Crystal	Space group	System	Functional	Mean nearest-neighbour (NN) spacing [Å]	z_max − z_min of the slab's atomic positions [Å]	Shortest interatomic distance [Å]
CrNi3	P-6m2	(11-20) surface, 3.7 Å film	PBEsol	2.271	2.305	2.019
Co2 Fe1(0001) surface	P-3m1, No. 164	12.3 Å thick film	PBE	2.499	10.26	2.484